Calculated properties

As measured, TeO2 (P41212) has an optical gap of 3.75 eV (α). LDA gives α-tellurium dioxide a theoretical largest gap near EF of 2.826 eV and a theoretical HOMO-LUMO energy gap ΔEHL of 2.826 eV.
HISS predicts that a Zn-for-Ge substitution (site 1 of 2) in α-germanium nitride (1 in every 12 substituted) (remark: doubtful) has a theoretical largest gap near EF of 2.209 eV.
GFN1-xTB (tight binding) gives a sheet of PtSe2 a theoretical largest gap near EF of 1.030 eV and a theoretical HOMO-LUMO energy gap ΔEHL of 1.030 eV.
DD-RSH-CAM predicts that Mg₃HgZn₄Te₈ (P3m1) has a theoretical largest gap near EF of 1.869 eV and a theoretical HOMO-LUMO energy gap ΔEHL of 1.869 eV.
PBEsol predicts that a neutral Cs monovacancy (site 2 of 2) in Cs₄CdNi₃F₁₂ (R-3m) (cell size N_atoms = 40) has a theoretical largest gap near EF of 1.165 eV and a theoretical HOMO-LUMO energy gap ΔEHL of 0.000 eV.
HSE06 predicts that neutral interstitial Mg in MgCd₂S₂Se (Cm) (cell size N_atoms = 36) has a theoretical largest gap near EF of 1.255 eV and a theoretical HOMO-LUMO energy gap ΔEHL of 0.713 eV.
HSE06 gives neutral antisite P on the As sublattice (site 2 of 5) in In₄Al₄P₃As₅ (Cm) (cell size N_atoms = 32) a theoretical largest gap near EF of 1.704 eV and a theoretical HOMO-LUMO energy gap ΔEHL of 1.704 eV.
HISS gives NaHCN₂ (Pbcm) a theoretical largest gap near EF of 6.137 eV and a theoretical HOMO-LUMO energy gap ΔEHL of 6.137 eV.